Computed values

Crystal, Symmetry, System, experiment, Functional, Remark, Result
h-TiAl2, -, -, -, LDA, -, "near-Fermi-level density of states (DOS, window half-width ≈ 0.2 eV) 0.423 states/eV per atom"
B2Nb2SO7, Cm, -, -, PBEsol, -, effective mass of electrons 1.83 mₑ
Si, P-3m1, "neutral Si interstitial, 36-atom cell", undoped Si (phase not stated): band gap = 1.12 eV (near room temperature), HSEsol, -, calculated width of the largest electronic gap close to E_F 0.625 eV; calculated HOMO-LUMO gap 0.154 eV; net spin magnetic moment per cell 0.000 μ_B; largest atomic spin magnetic moment 0.000 μ_B
Hg2SeTe, R3m, "(11-20) surface, 9.1 Å film", -, r2SCAN+rVV10, -, conduction band minimum below the vacuum level 4.5 eV
SrCaOsH6, F-43m, "(110) surface, 7.8 Å film", -, HSE06@PBE, -, conduction band minimum below the vacuum level 1.9 eV
ordered In0.25Ga0.75S, "P3m1, no. 156", "Cl-on-S substitution (ClS) (site 1 of 4), 1 out of 16", -, LDA, "doubtful: the moment doesn't fit the electron count, so bands are partly filled on this k-mesh", net spin magnetic moment per cell 0.555 μ_B; largest atomic spin magnetic moment 0.048 μ_B
In3AlGa2N6, "P31m, no. 157", -, -, PBE+D3(BJ), doubtful: it includes the strain energy of another functional's geometry, mixing energy relative to InGaN2 and InAlN2 in the P3m1 structure -1.248 meV/atom
(100)-oriented RuCuAl4 surface, "I422, no. 97", 11.9-Å-thick slab, -, rev-vdW-DF2, doubtful: it includes the strain energy of another functional's geometry, surface energy per unit area 1.8 J/m²